[rev-vdW-DF2] CH2CHCHCHO_ads on rhodium (211): shortest bond from adsorbate C to surface Rh = 2.12 Å, shortest bond from adsorbate O to surface Rh = 2.02 Å, longest C-C bond length within the adsorbate = 1.45 Å, C-O bond length within the adsorbate = 1.32 Å